TlHBr2, (100) thin film, about 7 Å thick (on the ordered crystal's own axes)
functional: WC
electron affinity: 3.33 eV